DFT results

rock salt scandium(III) nitride, (001)-oriented surface, d$_{slab}$ = 6.8 Å / DFT (r2SCAN) / IP: 3.6 eV
Ga3AlIn2N6 in P31m, (10-10) surface, 4.9 Å film / optB88-vdW / IP: 5.3 eV